Within DFT (LDA), Pd substituting for Cd in stannite Cu2CdSiTe4 in I-42m (1 in 4) is found to have a calculated widest band gap in the vicinity of the Fermi level of 0.244 eV and a calculated energy separation between the highest filled and lowest empty states of 0.000 eV. Tantalum at the molybdenum position in a sheet of MgTeMoO6 (site fraction 1/4) was studied in DFT-HSE06, where its calculated widest band gap in the vicinity of the Fermi level equals 2.582 eV, its calculated energy separation between the highest filled and lowest empty states equals 1.023 eV, its cell spin magnetic moment equals 1 μ_B and its max. atomic spin moment m_s equals 0.220 μ_B.